Calculated properties

ordered Mg0.75Zn0.25O (Cmmm) by r²SCAN -> mass per unit volume 4.46 g/cm3, E_compound − E_competing phases 22 meV atom⁻¹, cohesion energy 4.86 eV atom⁻¹
NaLaSiO4 (Pnma) by PBEsol, at the ground state's structure -> estimated energy separation from the Ce³⁺ 5d state to the conduction band minimum 0.07 eV
NaAlTe2 (Fdd2) by r2SCAN+rVV10 -> E_compound − E_competing phases 6 meV atom⁻¹
EuAl3 (P63/mmc) by r²SCAN -> bulk modulus 65 GPa